Calculations on a substrate-free ultrathin film of anatase-type TiO2 (parent space group I41/amd, (110) orientation, 12 cation layers) (HF adsorbed on both faces, 1 per 25 Å² on each) with HSE06 on r2SCAN+rVV10 geometries (remark: not checked against measurements; sensitive to the arrangement of H; the k-mesh can miss a band edge) yield a bulk-referenced electron affinity (average of the two surfaces) of 6.38 eV.

Calculations on a free-standing (001) film of 2 cation layers cut from tetragonal (P42/nmc) HfO2 (indexed on a 3.6 × 3.6 × 5.2 Å cell, with 2 H2O taken up on each face per 25 Å² cell) with r2SCAN+rVV10 (remark: not checked against measurements; it may have no barrier to the lower form; sensitive to the arrangement of H; only metastable; the k-mesh can miss a band edge) yield a bulk-based electron affinity of the surface with the higher vacuum level of 0.71 eV and a bulk-referenced electron affinity (lower-vacuum-level side) of 0.23 eV.

With HSE06 on r2SCAN+rVV10 geometries, we obtain for a T-phase (P42/nmc) Hf0.5Zr0.5O2 (001) film with 2 layers of metal ions and vacuum on both sides (indexed using lattice parameters 3.6, 3.6 and 5.2 Å, alternating planes of hafnium and zirconium, uptake of 2 H2O per 26 Å² cell on each face) (remark: not checked against measurements; it may have no barrier to the lower form; sensitive to the arrangement of H; only metastable; the k-mesh can miss a band edge) a bulk-based electron affinity of the surface with the higher vacuum level of 0.72 eV and a bulk-referenced electron affinity (lower-vacuum-level side) of 0.20 eV.